[r2SCAN with spin–orbit coupling] Pd2As [Cmc21, #36], valence-band holes (remark: The undoped crystal's own electrons and holes change the coefficient by 10 μV/K or more up to 10²¹ per cm³ at 300 K, up to 10²¹ at 600 K and up to 10²¹ at 900 K, and the second set's often at heavier doping and lower temperature too. Those values, of which some even have their sign reversed, hang on the overlap, and on giving electrons and holes the same relaxation time. r2SCAN can close a real gap. HSE06 gives these bands no gap): Seebeck coefficient (1e+21 cm⁻³ doping, 600 K) = 3 uV/K
[r2SCAN with spin–orbit coupling] NASICON-type BaZr4(PO4)6, electrons in the conduction band (remark: The electrons are so heavy that they may hop rather than move in bands, which the calculation assumes): Seebeck coefficient (1e+21 cm⁻³ doping, 600 K) = -182 uV/K